First-principles data

Formula & Space group & Case & Functional & Remark & Substitution energy [eV] \\
\hline
ordered MgS$_{0.5}$Se$_{0.5}$ & P3m1, #156 & Br dopant on a Se site (site 1 of 2), 1 in 8 & r²SCAN & doubtful: it includes the strain energy of another functional's geometry & 2.1 \\
TiMoCoAl$_{5}$ & P4/mmm, #123 & vanadium dopant on a Mo site, 1 in 4 & MACE-MPA-0 (machine-learned potential) & - & 0.1 \\
Pt$_{3}$SSe$_{5}$ & Cm, #8 & P dopant on a Se site (site 5 of 5), 1 in 15 & LDA & doubtful: it includes the strain energy of another functional's geometry & 0.0 \\
TaW$_{2}$Mo$_{2}$N$_{5}$ & P-6m2, #187 & vanadium dopant on a W site, 1 in 8 & r²SCAN & - & -2.8 \\
BaGa$_{2}$ & P4/nmm, #129 & Sn dopant on a Ga site (site 2 of 2), 1 in 16 & r2SCAN+D3(BJ)-ATM+SOC & doubtful: it includes the strain energy of another functional's geometry & -0.2 \\
Ge$_{2}$SiN$_{4}$ & Pm, #6 & Sb dopant on a Ge site (site 2 of 4), 1 in 8 & GGA-PBE & doubtful: it includes the strain energy of another functional's geometry & 4.4 \\
ordered Al$_{0.25}$Ga$_{0.75}$N & P3m1, #156 & O dopant on a N site (site 4 of 4), 1 in 16 & GGA-PBEsol & - & -0.6 \\
BiIn$_{2}$SbTe$_{6}$ & Cm, #8 & Pb dopant on an In site (site 2 of 2), 1 in 6 & PBEsol+D3(BJ) & doubtful: it includes the strain energy of another functional's geometry & 0.3 \\
NaLiTa2O6 & R3 & Mg substituting for Na, 1 in 4 & LDA & doubtful: it includes the strain energy of another functional's geometry & -0.3 \\
Al4C3 & C2/m & Pb substituting for Al (site 1 of 2), under +1.2% of biaxial strain in the (11-20) plane, 1 in 16 & r²SCAN & doubtful: it includes the strain energy of another functional's geometry & 5.8 \\
B20 RuGe & P2$_{1}$3, #198 & P dopant on a Ge site, 1 in 16 & GGA-PBE & doubtful: it includes the strain energy of another functional's geometry & -0.4 \\
Te$_{2}$S & C2, #5 & Sb dopant on a Te site, 1 in 16 & PBE+D3(BJ) & doubtful: it includes the strain energy of another functional's geometry & 0.0 \\
ordered Sn$_{0.75}$Ge$_{0.25}$O$_{2}$ & Cmmm, #65 & vanadium dopant on a Sn site (site 1 of 2), 1 in 6 & r²SCAN & doubtful & -2.1 \\
orthorhombic RuB$_{2}$ & - & Mn dopant on a Ru site, 1 in 8 & GGA-PBEsol & - & -0.4 \\
wurtzite AlP & - & Sb dopant on a P site, 1 in 18 & PET-MAD-S 1.6 (machine-learned potential) & - & 1.6 \\
ordered SrZr$_{0.5}$Ti$_{0.5}$O$_{3}$ & I4/m, #87 & Cl dopant on an O site (6-fold site), 1 in 24 & GGA-PBEsol & - & 3.8 \\
Al2BAs3 & P3m1 & Si substituting for As (next to 1 B), 1 in 12 & LDA & doubtful: it includes the strain energy of another functional's geometry & 1.5 \\
Pt8In2As & P4/mmm & Ga substituting for In, 1 in 8 & r²SCAN & - & 0.1 \\
Au$_{2}$PbP$_{2}$ & Cmcm, #63 & Bi dopant on a Pb site, 1 in 6 & SevenNet-0 (machine-learned potential) & - & 0.2 \\
InGaZnO4 & R3m & F substituting for O (next to 3 In and 1 Zn), 1 in 16 & r2SCAN+D3(BJ)-ATM & - & 0.4 \\
ordered Hg$_{0.4}$Zn$_{0.6}$S & Cm, #8 & As dopant on a S site (site 2 of 5), 1 in 15 & r²SCAN & - & 2.5 \\
In3GaAl2N6 & P1 & O substituting for N (site 2 of 6), 1 in 12 & SCAN & doubtful: it includes the strain energy of another functional's geometry & -1.9 \\
Sb2STe2 & P1 & Sn substituting for Sb (site 4 of 6), 1 in 12 & MACE-MPA-0+D3(BJ) (machine-learned potential) & - & -0.3 \\
SiO$_{2}$ & P1, #1 & N dopant on an O site (site 6 of 8), 1 in 16 & r²SCAN & doubtful: it includes the strain energy of another functional's geometry & 5.2 \\